Compound, Space group, Method, Shear modulus [GPa], Young's modulus [GPa]
Mn2ScO5, "Cmcm, orthorhombic", DFT (r2SCAN), 72, 190
Mn2Ni5Ge, P4/mmm, DFT (r2SCAN), 81, 210
NiAl2O4, Imma, r²SCAN+U, 82, 218
Zr4BN3, "R-3m, rhombohedral", DFT (r2SCAN), 149, 367
NiAs-type beryllium selenide, -, DFT (r2SCAN), 21, 60
clinopyroxene SrMnGe2O6, -, r²SCAN+U, 49, 126
Zr5CuSb3, "P63/mcm, hexagonal", DFT (r2SCAN), 74, 185
GdMnO4, "I41/amd, tetragonal", r²SCAN+U, 47, 125